Computed values

According to PBEsol, CsRbPdSi2 (space group P3m1) has a bulk modulus of 19 GPa.

At the MACE-MPA-0 (machine-learned potential) level, W4Fe (space group I4/m) shows a bulk modulus of 284 GPa.

At the PET-MAD-S 1.6+D3(BJ) (machine-learned potential) level, Sr2MgCl6 (space group C2/m) shows a bulk modulus of 30 GPa.

At the r²SCAN level, 9R-ZnS shows a bulk modulus of 78 GPa. When ZnS (cubic ZnS type, F-43m) is measured, the bulk modulus is 76 GPa (mean cation polyhedral modulus, equals crystal's by symmetry).

According to PET-OMAD-S (machine-learned potential), AuCu2Al (space group P21/m) has a bulk modulus of 134 GPa.

At the PBEsol level, Hf4Ru3Zn (space group P4/mmm) (on the lattice of Hf4Fe3Zn) shows a bulk modulus of 251 GPa.

At the PET-OMat-S (machine-learned potential) level, MnAlSn (space group P4/nmm) shows a bulk modulus of 77 GPa.

At the MACE-MPA-0 (machine-learned potential) level, ZrTa2Ti3Ge2Si (space group Amm2) shows a bulk modulus of 171 GPa.

According to PBEsol, Cu5Hg2Al (space group I4/mmm) has a bulk modulus of 131 GPa.

According to PET-OMAD-S (machine-learned potential), HfBi (space group P63/mmc) has a bulk modulus of 88 GPa.

According to PET-OMat-S (machine-learned potential), PrAgAl3 (space group I4mm) has a bulk modulus of 77 GPa.

According to PBEsol, Ag7Al (space group Fmmm) has a bulk modulus of 120 GPa.

According to PBEsol, Ga2AlN2P (space group Imm2) has a bulk modulus of 139 GPa.

At the PBEsol level, Au2HgSiS3Se (space group Cm) shows a bulk modulus of 32 GPa.

At the PBEsol level, Ti2MoPt (space group P4/mmm) shows a bulk modulus of 202 GPa.

According to SevenNet-0 (machine-learned potential), ordered Mg0.5Cd0.5S (space group P-4m2) (on the lattice of MgCdSe2) has a bulk modulus of 27 GPa.